Simulation summary

* amorphous phase of In-Ga-Zn-O with 1:2:1 cation stoichiometry, O atom (neighbours Ga at 1.86 Å (which has 5 O), Ga at 1.87 Å (4 O), Zn at 1.92 Å (4 O); 3.73 Å from the defect) at interstitial H (charge -1; as H on metal; nearest metals Zn at 1.6 Å, Ga at 1.9 Å, Ga at 3.0 Å, Ga at 3.1 Å and Ga at 3.2 Å): LAK on r²SCAN geometries (remark: such values missed their lab check; a learned potential made the glass; usually not the lowest form at this charge; the sign means little, as η is near 1) C_Q(¹⁷O) 4.07 MHz, EFG tensor asymmetry 0.90
* decomposition of chemisorbed or physisorbed Hf(NH3)Br3 to surface-bound Hf(NH3)Br2 and Br on Hf/N-terminated HfN(100): harmonic transition-state theory on rev-vdW-DF2 (remark: this method missed its lab check on barriers) log10 k_fwd (s⁻¹) at 200 °C 9.0, log10 k_fwd (s⁻¹) at 300 °C 9.6, log10 k_fwd (s⁻¹) at 400 °C 10.1, log10 of the reverse rate constant in s⁻¹ at 300 °C, per site at unit coverages 9.5
* 3C-carborundum, Si_i center, 3C polytype, charge +3, spin 1/2, about C3v symmetry, nucleus: C with 4 Si at 1.82 to 1.90 Å, 3.65 Å from the atom with the most spin, mean of 3 alike: r²SCAN on HSE06 geometries (remark: the cell is far too small for this state) Voronoi spin population of the atom 0.006 electrons
* polar α-In2Se3-type monolayer Ga2Se3 carrying a GaSe-type InS monolayer on top, 1×1 on 1×1 cells, the polar layer strained to fit, the polar layer's dipole towards GaSe-type InS, which lies on its fourfold side: HSE06 on r²SCAN+rVV10 geometries (remark: not checked against measurements) calculated energy gap 1.26 eV
* cubic copper (space group #225), interstitial N paired with V substituting for Cu, 108-site supercell: DFT (r2SCAN) pair separation r(V–N) for the most stable structure identified 1.76 Å
* F/Si0.5Ge0.5(100)-(2×1) at a coverage of one F on each dimer atom, etch step (*Ge)(*Si)(*SiF)GeF + HF(g) → (*Ge)(*SiF)GeF2 + *SiH (HF breaking the Ge-Si back bond), at the Ge that starts bonded to F at 1.75, Si at 2.40, Si at 2.47 and Ge at 2.44 Å, whose 2.40 Å bond breaks, 1.22 nm² cell: HSE06-D3(BJ)//r²SCAN+rVV10 (remark: r2SCAN+rVV10 missed its lab check on barriers; one random arrangement of the alloy) forward barrier from the adsorbed state 1.97 eV, ETS (relative to separated reactants) 1.50 eV, Ea,rev 1.29 eV
* hexagonal germanium oxide, nearest-neighbor N_O–P_Ge pair, charge 0, C1 symmetry, local vibrational mode: the 2nd highest of 7: DFT (r2SCAN) (remark: its lab check passed, but had no case like this; may lie within the host's longitudinal optical band) harmonic wavenumber 1011 cm^-1, harmonic frequency ω with nitrogen-15 substituted for the defect's nitrogen-14 atom 1010 cm^-1
* Ni2Al3 (space group P-3m1), S trapped at a vacancy of Al, the lowest of the inequivalent Al sites, S next to 5 Ni and 6 Al, including the vacancy's formation, S taken from S2 gas, removed Al referred to the pure element: DFT (r2SCAN) (remark: not checked against measurements) energy of solution ΔE_sol (ZPE not included) 0.98 eV, dissolution energy including zero-point vibrational energy 0.99 eV
* single iron adatom at the B-type step edge, with its triangular microfacet, on silver (111): transition-state theory on r²SCAN+rVV10 (remark: this method missed its lab check on barriers; the prefactor is assumed, and may be tenfold off) exchange rate per path for step descent at 25 °C 4.5e+10 s⁻¹, exchange rate per path for step descent at 100 °C 9.7e+10 s⁻¹
* NH2 adsorbed on GaN(10-10) carrying a single OH on every top-layer Ga and a single H on every top-layer N, coverage 1.01 per nm², intact: RPBE-D3//r²SCAN+rVV10 (remark: not checked against measurements) adsorption energy, negative when adsorption is favourable -0.42 eV
* the gas-phase dissociation AlCl2(OSiMe3) → AlCl(OSiMe3) + Cl: CCSD(T)//ωB97X-D3(BJ) (remark: not checked against measurements) dissociation energy at 0 K 5.05 eV
* IrCl(CO)3* → Ir(CO)3* + Cl* on Ir(111) precovered with 21.3 B/nm², 1.03 nm² cell: harmonic transition-state theory on rev-vdW-DF2 (remark: this method missed its lab check on clean surfaces' barriers; the surface itself rearranges; an adsorbed state may be short-lived; the layer rearranges into a higher form than its reference, and a lower one may exist; the search may have missed a lower arrangement of the layer; no saddle, as the path falls straight to the products; may be too fast, as any rise to the separated fragments isn't counted) log10 k_fwd (s⁻¹) at 200 °C 12.4, log10 k_fwd (s⁻¹) at 300 °C 12.6, log10 k_fwd (s⁻¹) at 400 °C 12.7
* reaction Ni(tmeda)Cl* → NiCl* + tmeda* on Al-terminated NiAl(100), tmeda: tetramethylethylenediamine: rev-vdW-DF2 (remark: this method missed its lab check; no saddle was found on the path) peak energy of the proposed reaction pathway with respect to the adsorbed reactant 0.51 eV
* monoclinic indium gallium zinc oxide (space group #10), nearest-neighbor V_In–H_i pair, with its cations ordered, on the In site with 6 O neighbours at a mean 2.19 Å, net spin 1 μB at charge +1 and 0 μB at charge 0: HISS (remark: one charge is never the lowest (negative U)) mass-weighted displacement ΔQ between charge states +1 and 0 3.61 amu^½ Å, largest single-atom relaxation between charge states +1 and 0 0.20 Å
* amorphous phase of In-Ga-Zn-O with 2:3:1 cation stoichiometry, O atom (bonded to 1 In, 2 Ga and 1 Zn; 2.79 Å from the defect) at an O vacancy with one H 4.2 Å away (charge -1; as H on metal; the missing O was bonded to 2 In and 2 Ga; the metals nearest to the vacant site are In at 1.6 Å, Zn at 1.8 Å, Ga at 1.9 Å, Ga at 3.1 Å and Ga at 3.6 Å): LAK on r²SCAN geometries (remark: such values missed their lab check; a learned potential made the glass; it may ionize in a larger cell; metals trap two of the electrons, and in HSE06 such forms are almost never as stable as charge +1) C_Q(¹⁷O) -2.98 MHz
* fluorinated monoclinic ZrO2(-111), with 18.0 F per nm², ligand transfer F* + AlH(CH3)2 → H* + AlF(CH3)2, which hands H to a top Zr atom (originally bonded to 5 F and 3 O), 1.33 nm² cell: RPBE//r²SCAN+rVV10 (remark: not checked against measurements; the starting site has a lower form; the surface is metastable, as it has a lower form) initial-state adsorption energy E_ads (negative values indicate binding) -0.57 eV, ΔE from separated reactants to adsorbed products, prior to desorption -0.31 eV, reaction energy from the separated reactants to the separated products, in the surface's lowest form found -0.51 eV